Simulation summary

harmonic transition-state theory on rev-vdW-DF2 run on N2H4(ads) → NH2NH(ads) + H(ads) on Ru(0001) at a CH3 precoverage of 5.9 nm⁻², slab cell with a surface area of 1.02 nm² (remark: this method missed its lab check on clean surfaces' barriers; any barrier to entering the layer is left out) finished: log10 of the reaction probability per collision from the gas (300 °C, if the layer doesn't block it) = 0.0